Calculated properties

1. aqueous conversion of [Mn(C6H6O7)(H2O)3] (octahedral, sextet, ligand bound by 1 alcohol OH and 2 carboxyl O, protonated at carboxyl O and coordinated alcohol O) to [Mn(C6H6O7)(H2O)5] (octahedral, sextet, ligand bound by 1 carboxyl O, protonated at alcohol O and carboxyl O), balanced by liquid water; ligand, in any protonation state: citrate: ωB97M-V/SMD//B3LYP-D4 with 12 explicit outer waters and a learned potential's vibrations (remark: not checked against measurements; unsure by about 10 kJ/mol) standard Gibbs energy change at 25 °C 15.0 kJ/mol
2. the aqueous conversion of [Cu(NH3)2(H2O)4]³⁺ (octahedral, triplet) to [Cu(NH3)2(H2O)4]³⁺ (octahedral, singlet): ωB97M-V/SMD//B3LYP-D4 with no outer waters (remark: not checked against measurements) standard Gibbs energy change at 25 °C 9.3 kJ/mol
3. the aqueous conversion of [Cd(C6H4O2)(OH)(H2O)]⁻ (roughly tetrahedral, singlet, ligand bound by 2 phenolic O) to [Cd(C6H4O2)(OH)]⁻ (trigonal planar, singlet, ligand bound by 2 phenolic O), balanced by liquid water; ligand, in any protonation state: catecholate: PBE0-D3(BJ)/SMD//B3LYP-D4 with no outer waters (remark: not checked against measurements) standard Gibbs energy change at 25 °C -3.2 kJ/mol
4. aqueous conversion of [WO2(H3SiO4)2(OH)]⁻ (distorted trigonal bipyramidal, singlet, ligand bound by 2 O, protonated at O ×6) to [WO2(H2SiO4)(H3SiO4)(H2O)]⁻ (octahedral, singlet, ligand bound by 3 O, protonated at O ×5), balanced by liquid water; ligand, in any protonation state: silicate: ωB97M-V/SMD//B3LYP-D4 with no outer waters (remark: not checked against measurements) standard Gibbs energy change at 25 °C 12.8 kJ/mol